1. orthorhombic RuB2: revTPSS electronic DOS in a window of about ±0.4 eV centered on the Fermi energy 0.244 states/eV per atom
2. VIr2 (C2/m): DFT-HSE06 electronic DOS in a window of about ±0.4 eV centered on the Fermi energy 0.631 states/eV per atom
3. NiAs-type AlAs (P6_3/mmc): DFT-PBEsol electronic DOS in a window of about ±0.4 eV centered on the Fermi energy 0.238 states/eV per atom
4. ordered Hf0.5Zr0.5NiCuAl (P-3m1), 2:2 superlattice: DFT-PBEsol volume per atom 14.5 Å3/atom
5. ScGa2 (P6/mmm): DFT-r2SCAN lattice constant a 4.252 angstrom, c-axis length 3.366 angstrom, density 5.811 g cm⁻³, ⟨dNN⟩ 2.629 angstrom, mean interatomic distance between scandium and its 14 nearest neighbouring atoms 3.032 angstrom
6. RbHTe (P2_1/m): r2SCANh calculated band gap Eg 3.47 eV
7. V6GaIr (F4132), 2 + 2 superlattice: DFT-PBEsol electronic DOS in a window of about ±0.4 eV centered on the Fermi energy 1.040 states/eV per atom
8. TaNbZn4Tl2 (P4/mmm), 2 + 2 superlattice: DFT-PBEsol index of refraction at 193 nm 1.086, k (193 nm) 3.179